| Crystal | Symmetry | Case | Functional | Remark | E_f [eV] |
|---|---|---|---|---|---|
| Ga2AlAsSb2 | Cm | neutral Ga-site vacancy (V(Ga)) (next to 1 As and 3 Sb), 36-site supercell, all Δμ = 0 relative to the elemental phases | revTPSS | doubtful: it includes the strain energy of another functional's geometry | 2.33 |
| C15 YRh2 | - | neutral Rh-site vacancy (V(Rh)), 24-atom supercell, Rh-rich conditions | PET-OMat-S (machine-learned potential) | - | 2.18 |
| Co3NiSi8 | Cmmm | neutral Si-site vacancy (V(Si)) (next to 2 Co and 2 Ni), 24-site supercell, all Δμ = 0 relative to the elemental phases | GGA-PBEsol | - | 2.68 |
| GaAlP2 | P-4m2 | neutral Al-on-Ga antisite (Al(Ga)), 32-site supercell, all Δμ = 0 relative to the elemental phases | PBEsol+D3(BJ) | doubtful: it includes the strain energy of another functional's geometry | -0.34 |
| HfTaNb2N4 | Pmm2 | neutral Nb-on-Hf antisite (Nb(Hf)), 32-site supercell, all Δμ = 0 relative to the elemental phases | GGA-PBEsol | doubtful: it includes the strain energy of another functional's geometry | 0.96 |
| GaAlO3 | R32 | neutral Al-on-Ga antisite (Al(Ga)), 40-site supercell, all Δμ = 0 relative to the elemental phases | GGA-PBE | doubtful: it includes the strain energy of another functional's geometry | -3.17 |
| zinc-blende gallium monoarsenide | F-43m | neutral Ga-site vacancy (V(Ga)), 54-atom supercell, As-rich conditions | GGA-PBEsol | - | 2.41 |
| L12 Pd3Fe | Pm-3m | neutral Fe-on-Pd antisite (Fe(Pd)), 32-atom supercell, Fe-rich conditions | GGA-PBEsol | - | 0.08 |
| Sb6SeTe8 | Cm | neutral Se-on-Sb antisite (Se(Sb)) (site 2 of 4), 30-site supercell, all Δμ = 0 relative to the elemental phases | PBE+D3(BJ) | - | 1.00 |
| HgZnTe2 | P63mc | neutral Hg-on-Zn antisite (Hg(Zn)), 32-site supercell, all Δμ = 0 relative to the elemental phases | GGA-PBEsol | - | 0.48 |
| InGaAl2N4 | Pm | neutral In-site vacancy (V(In)), 32-site supercell, all Δμ = 0 relative to the elemental phases | MACE-MPA-0 (machine-learned potential) | - | 5.10 |
| Al4As3Sb | Cm | neutral native Sb interstitial (Sb(i)), biaxially strained by +1.2% in the (10-10) plane (ordered-cell indices), supercell of 32 atoms, chemical potentials of the pure elements | PET-OMat-S (machine-learned potential) | doubtful | 3.37 |